According to PBE, the (001) face of SnTi3 (Cmcm) (9.5 Å thick layer) has a work function φ of 4.25 eV.